Simulation summary

Calculations on cubic CuRuScMg (space group No. 216) with r2SCAN yield an electrical resistivity at 300 K of 13 uOhm cm.